Relaxed structures from a DFT study of Fe on Zn's site at the perfect screw dislocation in ZnSe (F-43m)

They can include metastable forms and reference structures, such as a clean host or a free molecule. Learned potentials proposed many of the starting structures, and made any amorphous part.

The defect in the dipole's cell (FeSe288Zn287, charge -1, net moment 3 μB), relaxed in r2SCAN:
576
Lattice="21.2817 -19.6264 2.0022 20.5827 19.6264 -2.0039 0 0 16.0278" pbc="T T T"
Zn 30.05 10.226 -0.95
Se 13.777 9.362 -0.841
Zn 13.803 6.904 -0.699
Zn 27.727 6.992 -0.675
Se 27.722 9.447 -0.722
Zn 16.098 10.171 -0.675
Se 16.087 12.624 -0.713
Se 20.755 9.391 -0.566
Zn 23.068 10.227 -0.579
Se 23.059 12.685 -0.557
Zn 18.398 13.449 -0.577
Zn 25.374 13.512 -0.628
Se 18.461 6.096 -0.512
Se 25.42 6.164 -0.493
Zn 20.771 6.935 -0.463
Se 18.377 15.9 -0.466
Zn 20.676 16.743 -0.399
Zn 18.499 3.641 -0.308
Zn 25.465 3.711 -0.258
Se 23.163 2.868 -0.212
Se 20.592 19.192 -0.14
Se 20.996 -0.425 0.105
Zn 16.361 0.351 0.079
Zn 23.295 0.426 0.144
Se 14.093 -0.505 0.174
Zn 21.045 -2.874 0.345
Se 27.955 -0.356 0.313
Se 5.66 2.918 0.3
Se 18.744 -3.724 0.381
Se 25.705 -3.641 0.443
Zn 30.258 0.493 0.433
Zn 35.897 3.577 0.403
Zn 14.108 -2.928 0.544
Zn 28.025 -2.809 0.569
Se 33.617 2.713 0.629
Zn 7.93 3.798 0.579
Se 7.961 6.226 0.711
Se 30.383 -6.929 0.795
Zn 11.799 -6.173 0.908
Se 11.8 -3.732 0.935
Se 32.692 -3.668 0.861
Zn 31.219 6.934 0.924
Se 10.288 9.402 0.947
Zn 32.703 -6.116 0.98
Se 31.221 9.394 1.017
Zn 10.307 6.947 1.057
Zn 12.61 10.208 1.13
Se 9.463 -6.941 1.158
Zn 35.002 -2.908 1.322
Se 12.685 2.731 1.324
Se 14.966 6.063 1.341
Se 28.899 6.189 1.31
Se 17.267 9.356 1.347
Zn 26.556 10.254 1.302
Zn 14.913 13.444 1.274
Zn 7.101 -2.859 1.419
Se 24.24 9.43 1.42
Zn 19.58 10.189 1.43
Se 19.572 12.645 1.429
Se 26.553 12.715 1.354
Se 4.772 -3.651 1.523
Zn 14.989 3.593 1.54
Zn 28.92 3.743 1.535
Zn 17.281 6.898 1.466
Zn 24.255 6.972 1.507
Zn 21.881 13.48 1.456
Se 34.957 -0.481 1.596
Se 21.945 6.134 1.554
Se 21.857 15.937 1.586
Se 19.688 2.833 1.731
Se 6.893 -0.379 1.805
Zn 37.233 0.349 1.832
Se 26.628 2.882 1.756
Zn 21.989 3.68 1.765
Zn 2.288 0.43 1.886
Se 17.534 -0.465 2.106
Zn 12.8 0.292 2.084
Zn 19.82 0.39 2.077
Se 20.015 -16.8 2.247
Zn 22.303 -15.939 2.245
Se 24.476 -0.385 2.179
Zn 9 0.632 2.238
Zn 26.798 0.446 2.3
Zn 4.481 3.741 2.316
Se 22.282 -13.49 2.434
Se 22.218 -3.682 2.366
Zn 17.573 -2.912 2.374
Zn 24.525 -2.832 2.421
Se 37.115 2.777 2.354
Zn 17.619 -12.737 2.501
Zn 24.582 -12.637 2.499
Zn 19.926 -9.434 2.531
Se 19.927 -6.981 2.512
Zn 22.234 -6.132 2.501
Se 15.277 -3.758 2.539
Se 15.315 -13.581 2.62
Se 17.62 -10.28 2.601
Se 24.583 -10.188 2.559
Se 26.894 -6.9 2.614
Zn 15.281 -6.203 2.636
Se 29.202 -3.629 2.61
Se 31.496 -0.33 2.564
Se 9.144 3.007 2.607
Zn 26.894 -9.347 2.684
Zn 12.967 -9.458 2.808
Zn 29.217 -6.077 2.764
Zn 31.516 -2.76 2.798
Zn 32.34 3.663 2.824
Se 12.965 -7.006 2.881
Se 32.409 6.113 2.875
Se 33.873 -6.966 3.02
Zn 10.651 -2.853 2.967
Se 11.476 6.095 3.108
Zn 30.05 10.225 3.059
Zn 8.298 -6.101 3.201
Se 10.782 -0.452 3.227
Zn 11.528 3.635 3.228
Se 13.777 9.363 3.165
Se 36.181 -3.738 3.337
Zn 13.803 6.905 3.307
Zn 27.734 6.985 3.336
Se 27.724 9.442 3.288
Zn 16.097 10.173 3.331
Se 16.086 12.625 3.293
Se 8.305 -3.634 3.365
Se 20.755 9.391 3.441
Zn 23.068 10.226 3.428
Zn 18.397 13.45 3.429
Zn 25.375 13.512 3.379
Zn 38.481 -2.913 3.545
Se 30.103 2.872 3.486
Se 18.461 6.096 3.495
Se 25.422 6.166 3.512
Zn 20.772 6.934 3.544
Se 23.059 12.685 3.45
Se 18.377 15.901 3.54
Zn 3.581 -2.854 3.559
Zn 33.665 0.38 3.605
Se 16.2 2.788 3.6
Zn 20.676 16.743 3.607
Zn 18.5 3.641 3.699
Zn 25.465 3.712 3.735
Se 38.422 -0.47 3.812
Se 23.162 2.868 3.793
Se 3.459 -0.401 3.858
Zn 40.701 0.388 3.89
Zn 5.717 0.495 3.858
Se 20.592 19.192 3.867
Se 20.988 -0.426 4.109
Zn 16.361 0.351 4.086
Zn 23.285 0.424 4.138
Se 23.482 -16.756 4.227
Se 14.094 -0.505 4.181
Zn 18.821 -15.991 4.283
Se 28.004 -0.34 4.329
Se 5.66 2.918 4.307
Zn 21.103 -12.688 4.449
Se 18.743 -3.724 4.388
Se 25.704 -3.644 4.448
Zn 21.044 -2.875 4.35
Zn 35.892 3.585 4.41
Se 18.803 -13.538 4.482
Se 25.759 -13.443 4.503
Se 21.101 -10.235 4.53
Se 23.407 -6.936 4.516
Zn 18.756 -6.174 4.514
Fe 30.319 0.519 4.491
Zn 16.451 -9.466 4.62
Zn 23.408 -9.386 4.556
Se 16.451 -7.015 4.629
Zn 25.718 -6.089 4.594
Zn 14.108 -2.929 4.551
Zn 28.015 -2.769 4.564
Se 33.61 2.726 4.636
Zn 7.931 3.797 4.586
Zn 14.152 -12.74 4.659
Zn 28.062 -12.6 4.697
Se 28.067 -10.158 4.707
Se 7.961 6.226 4.718
Se 14.138 -10.283 4.783
Se 30.385 -6.927 4.8
Zn 30.399 -9.378 4.917
Zn 11.799 -6.173 4.915
Se 11.8 -3.733 4.942
Se 32.688 -3.657 4.864
Zn 31.219 6.926 4.931
Zn 32.702 -6.105 4.983
Se 10.288 9.403 4.954
Se 31.22 9.387 5.026
Zn 10.307 6.948 5.063
Zn 12.61 10.208 5.135
Se 9.463 -6.942 5.167
Zn 34.998 -2.904 5.323
Se 12.685 2.731 5.331
Se 14.966 6.063 5.347
Se 28.904 6.161 5.319
Zn 26.557 10.253 5.309
Zn 14.911 13.445 5.279
Zn 7.101 -2.859 5.426
Se 17.267 9.356 5.354
Se 24.241 9.429 5.427
Zn 19.58 10.189 5.437
Se 19.571 12.646 5.435
Se 26.553 12.714 5.361
Se 4.772 -3.651 5.53
Zn 14.989 3.594 5.546
Zn 28.934 3.695 5.482
Zn 17.28 6.898 5.473
Zn 24.255 6.971 5.512
Zn 21.881 13.48 5.463
Se 34.964 -0.474 5.58
Se 21.946 6.134 5.562
Se 21.857 15.937 5.593
Se 19.689 2.833 5.739
Se 6.893 -0.379 5.812
Zn 37.238 0.357 5.833
Se 26.626 2.892 5.756
Zn 21.991 3.68 5.771
Zn 2.288 0.43 5.893
Se 17.535 -0.466 6.114
Zn 12.8 0.292 6.091
Zn 19.82 0.39 6.085
Se 24.446 -0.391 6.184
Zn 26.75 0.449 6.215
Zn 9 0.631 6.246
Se 20.014 -16.8 6.253
Zn 22.303 -15.939 6.251
Zn 4.482 3.741 6.323
Se 22.282 -13.49 6.441
Se 22.215 -3.684 6.374
Zn 17.572 -2.913 6.382
Zn 24.523 -2.837 6.419
Se 37.114 2.781 6.359
Zn 17.62 -12.735 6.508
Zn 24.582 -12.637 6.505
Zn 19.926 -9.434 6.538
Se 19.926 -6.981 6.519
Zn 22.232 -6.134 6.507
Se 15.276 -3.759 6.546
Se 15.315 -13.575 6.628
Se 17.62 -10.279 6.608
Se 24.583 -10.188 6.566
Se 26.895 -6.9 6.62
Zn 15.28 -6.204 6.644
Se 29.207 -3.63 6.608
Se 31.559 -0.367 6.608
Se 9.144 3.006 6.614
Zn 26.894 -9.347 6.691
Zn 12.966 -9.46 6.816
Zn 29.218 -6.078 6.768
Zn 31.532 -2.799 6.836
Zn 32.375 3.617 6.798
Se 12.964 -7.009 6.889
Se 32.399 6.079 6.881
Se 33.872 -6.965 7.024
Zn 10.651 -2.853 6.974
Se 11.476 6.095 7.115
Zn 30.05 10.223 7.065
Zn 8.298 -6.102 7.208
Se 10.781 -0.452 7.234
Zn 11.528 3.635 7.235
Se 13.776 9.363 7.171
Se 36.181 -3.735 7.341
Zn 13.802 6.904 7.314
Zn 27.735 6.978 7.333
Se 27.725 9.436 7.293
Zn 16.096 10.173 7.337
Se 16.085 12.626 7.299
Se 8.305 -3.635 7.372
Se 20.755 9.391 7.448
Zn 23.067 10.226 7.434
Zn 18.396 13.45 7.436
Zn 25.374 13.512 7.385
Zn 38.481 -2.912 7.55
Se 30.09 2.883 7.528
Se 18.461 6.096 7.501
Se 25.422 6.166 7.521
Zn 20.771 6.935 7.55
Se 23.059 12.685 7.457
Se 18.376 15.902 7.546
Zn 3.58 -2.855 7.565
Zn 33.724 0.344 7.618
Se 16.2 2.788 7.607
Zn 20.676 16.743 7.614
Zn 18.499 3.641 7.706
Zn 25.467 3.714 7.739
Se 38.42 -0.468 7.816
Se 23.165 2.87 7.802
Se 3.458 -0.401 7.865
Zn 40.701 0.388 7.896
Zn 5.716 0.495 7.865
Se 20.591 19.192 7.874
Se 20.988 -0.426 8.12
Zn 16.361 0.351 8.094
Se 23.482 -16.756 8.233
Se 14.094 -0.506 8.188
Zn 23.282 0.428 8.152
Zn 18.821 -15.99 8.289
Se 27.933 -0.368 8.31
Se 5.66 2.917 8.313
Se 18.742 -3.725 8.395
Zn 21.043 -2.875 8.358
Zn 30.211 0.492 8.362
Zn 35.892 3.578 8.419
Se 18.803 -13.537 8.489
Se 25.758 -13.443 8.51
Zn 21.104 -12.687 8.456
Se 21.102 -10.235 8.537
Se 23.407 -6.936 8.523
Zn 18.754 -6.176 8.521
Se 25.704 -3.643 8.454
Zn 16.447 -9.471 8.627
Zn 23.408 -9.386 8.563
Se 16.449 -7.019 8.636
Zn 25.718 -6.092 8.6
Zn 14.108 -2.929 8.559
Zn 28.028 -2.82 8.571
Se 33.612 2.708 8.644
Zn 7.93 3.797 8.593
Zn 14.14 -12.752 8.666
Zn 28.061 -12.601 8.704
Se 28.067 -10.159 8.714
Se 7.961 6.225 8.726
Se 14.133 -10.292 8.79
Se 30.384 -6.93 8.807
Zn 30.399 -9.382 8.924
Zn 11.799 -6.174 8.922
Se 11.8 -3.734 8.949
Se 32.701 -3.681 8.889
Zn 31.223 6.922 8.932
Zn 32.707 -6.128 8.999
Se 10.287 9.401 8.961
Se 31.221 9.384 9.031
Zn 10.307 6.946 9.071
Zn 12.612 10.201 9.145
Se 9.463 -6.944 9.174
Zn 35.01 -2.919 9.338
Se 12.685 2.731 9.338
Se 28.902 6.175 9.33
Zn 26.557 10.252 9.312
Zn 14.915 13.439 9.29
Zn 7.101 -2.859 9.433
Se 14.966 6.063 9.354
Se 17.266 9.356 9.36
Se 24.24 9.429 9.434
Zn 19.579 10.189 9.443
Se 19.571 12.646 9.441
Se 26.553 12.712 9.366
Se 4.771 -3.651 9.537
Zn 28.92 3.727 9.531
Zn 17.28 6.898 9.479
Zn 24.254 6.972 9.519
Zn 21.88 13.481 9.47
Se 34.974 -0.487 9.607
Zn 14.989 3.593 9.553
Se 21.945 6.135 9.568
Se 21.856 15.937 9.599
Se 19.689 2.834 9.746
Se 6.893 -0.38 9.819
Zn 37.249 0.353 9.844
Se 26.626 2.893 9.771
Zn 21.99 3.682 9.778
Zn 2.287 0.43 9.9
Se 17.534 -0.466 10.122
Zn 12.8 0.292 10.098
Zn 19.818 0.391 10.095
Se 24.463 -0.387 10.192
Se 20.015 -16.799 10.259
Zn 22.304 -15.939 10.258
Zn 26.765 0.465 10.26
Zn 9 0.631 10.252
Zn 4.482 3.741 10.329
Se 22.282 -13.49 10.448
Se 22.218 -3.682 10.38
Zn 17.572 -2.913 10.389
Zn 24.526 -2.837 10.428
Se 37.117 2.778 10.366
Zn 17.617 -12.738 10.514
Zn 24.582 -12.637 10.513
Zn 19.925 -9.435 10.545
Se 19.926 -6.981 10.526
Zn 22.233 -6.133 10.514
Se 15.312 -13.581 10.634
Se 17.619 -10.281 10.614
Se 24.583 -10.188 10.573
Se 26.894 -6.9 10.627
Se 15.276 -3.76 10.554
Se 29.208 -3.634 10.622
Se 31.539 -0.357 10.594
Se 9.144 3.006 10.621
Zn 26.894 -9.348 10.698
Zn 15.279 -6.205 10.65
Zn 12.966 -9.462 10.822
Zn 29.219 -6.087 10.777
Zn 31.531 -2.799 10.834
Zn 32.385 3.633 10.811
Se 12.964 -7.01 10.896
Se 32.401 6.087 10.888
Se 33.876 -6.973 11.039
Zn 10.65 -2.854 10.981
Se 11.476 6.094 11.123
Zn 30.05 10.223 11.07
Zn 8.297 -6.102 11.214
Se 10.782 -0.453 11.241
Zn 11.528 3.634 11.242
Se 13.778 9.36 11.181
Zn 13.803 6.902 11.322
Zn 27.73 6.987 11.346
Se 27.723 9.443 11.3
Zn 16.098 10.17 11.346
Se 16.087 12.623 11.309
Se 36.186 -3.741 11.356
Se 8.304 -3.635 11.379
Zn 23.067 10.226 11.441
Zn 18.398 13.448 11.444
Zn 25.374 13.512 11.391
Se 30.101 2.89 11.547
Se 18.461 6.097 11.508
Se 25.42 6.166 11.528
Se 20.755 9.392 11.455
Se 23.059 12.685 11.463
Zn 3.58 -2.854 11.572
Zn 38.485 -2.915 11.559
Zn 33.728 0.37 11.62
Se 16.2 2.788 11.614
Zn 20.77 6.935 11.557
Se 18.378 15.9 11.555
Zn 20.677 16.743 11.621
Zn 18.499 3.641 11.713
Se 38.422 -0.471 11.829
Se 23.162 2.869 11.809
Zn 25.461 3.715 11.755
Se 3.458 -0.4 11.872
Zn 40.702 0.387 11.905
Zn 5.716 0.495 11.872
Se 20.592 19.191 11.882
Se 20.993 -0.426 12.126
Zn 16.361 0.351 12.102
Se 23.482 -16.756 12.24
Se 14.094 -0.506 12.196
Zn 23.288 0.427 12.161
Zn 18.824 -15.99 12.296
Se 27.949 -0.362 12.329
Se 5.66 2.917 12.321
Se 18.744 -3.725 12.402
Zn 21.045 -2.875 12.365
Zn 30.235 0.498 12.402
Zn 35.899 3.577 12.426
Se 18.802 -13.538 12.495
Se 25.758 -13.443 12.517
Zn 21.103 -12.687 12.463
Se 21.101 -10.234 12.544
Se 23.408 -6.935 12.53
Zn 18.755 -6.175 12.528
Se 25.705 -3.642 12.462
Zn 16.448 -9.47 12.634
Zn 23.408 -9.386 12.57
Se 16.449 -7.018 12.643
Zn 25.719 -6.092 12.609
Zn 14.108 -2.929 12.565
Zn 28.026 -2.819 12.585
Se 33.616 2.711 12.65
Zn 7.93 3.797 12.6
Zn 14.145 -12.751 12.674
Zn 28.061 -12.601 12.711
Se 28.067 -10.159 12.722
Se 7.961 6.225 12.732
Se 14.134 -10.292 12.797
Se 30.385 -6.93 12.816
Zn 30.399 -9.383 12.932
Zn 11.799 -6.174 12.929
Se 32.697 -3.673 12.89
Zn 31.22 6.927 12.943
Zn 32.706 -6.123 13.005
Se 11.8 -3.734 12.956
Se 10.288 9.401 12.969
Se 31.221 9.387 13.038
Zn 10.307 6.946 13.078
Se 9.463 -6.944 13.18
Zn 12.611 10.203 13.152
Zn 35.008 -2.916 13.347
Se 12.685 2.731 13.345
Se 28.9 6.18 13.336
Zn 26.555 10.256 13.32
Zn 14.914 13.44 13.296
Zn 7.101 -2.859 13.44
Se 14.966 6.063 13.362
Se 17.267 9.355 13.368
Se 24.24 9.429 13.441
Se 19.572 12.645 13.449
Se 26.552 12.716 13.373
Se 4.771 -3.651 13.544
Zn 17.28 6.897 13.487
Zn 24.253 6.972 13.529
Zn 19.58 10.189 13.451
Zn 21.881 13.48 13.477
Se 34.965 -0.484 13.615
Zn 14.989 3.593 13.561
Zn 28.919 3.733 13.552
Se 21.944 6.134 13.575
Se 21.857 15.937 13.607
Se 6.893 -0.379 13.826
Se 19.689 2.833 13.752
Se 26.626 2.894 13.779
Zn 21.989 3.681 13.787
Zn 2.288 0.43 13.908
Zn 37.243 0.351 13.854
Se 17.536 -0.465 14.128
Zn 12.799 0.292 14.105
Zn 19.823 0.391 14.102
Se 24.468 -0.386 14.2
Se 20.016 -16.8 14.266
Zn 22.304 -15.939 14.265
Zn 26.771 0.467 14.285
Zn 8.999 0.632 14.26
Zn 4.481 3.741 14.337
Se 22.219 -3.681 14.387
Zn 17.573 -2.913 14.396
Zn 24.527 -2.835 14.44
Se 37.119 2.776 14.373
Se 22.282 -13.49 14.455
Zn 17.618 -12.738 14.522
Zn 24.582 -12.637 14.519
Se 19.927 -6.981 14.533
Zn 22.234 -6.132 14.522
Se 15.313 -13.582 14.641
Se 17.619 -10.281 14.622
Se 24.583 -10.188 14.58
Zn 19.926 -9.434 14.552
Se 26.894 -6.9 14.635
Se 15.277 -3.759 14.56
Se 29.205 -3.632 14.63
Se 31.519 -0.343 14.588
Se 9.144 3.007 14.629
Zn 26.894 -9.347 14.705
Zn 15.28 -6.204 14.657
Zn 12.967 -9.461 14.83
Zn 29.218 -6.085 14.786
Zn 31.526 -2.789 14.834
Zn 32.366 3.642 14.84
Se 12.964 -7.009 14.902
Se 32.401 6.094 14.896
Se 33.875 -6.97 15.044
Zn 10.65 -2.853 14.987
Se 11.476 6.095 15.13
Zn 8.297 -6.101 15.22
Se 10.781 -0.452 15.248
Zn 11.528 3.634 15.249
Se 36.184 -3.74 15.362
Se 8.304 -3.634 15.386
Zn 3.581 -2.855 15.579
Zn 38.484 -2.914 15.567
Zn 33.72 0.377 15.631
Se 16.199 2.788 15.621
Se 30.095 2.888 15.551
Se 38.421 -0.472 15.837
Se 3.459 -0.401 15.879
Zn 40.7 0.387 15.912
Zn 5.717 0.495 15.879
Se 23.482 -16.756 16.247
Zn 18.826 -15.991 16.303
Se 18.803 -13.538 16.502
Se 25.758 -13.443 16.524
Zn 21.104 -12.687 16.47
Se 23.408 -6.935 16.537
Zn 18.756 -6.175 16.535
Se 21.102 -10.234 16.551
Zn 16.449 -9.469 16.641
Zn 23.408 -9.385 16.577
Se 16.45 -7.017 16.65
Zn 25.719 -6.089 16.617
Zn 14.146 -12.749 16.682
Zn 28.061 -12.601 16.717
Se 28.067 -10.159 16.728
Se 14.135 -10.29 16.804
Zn 30.399 -9.381 16.938
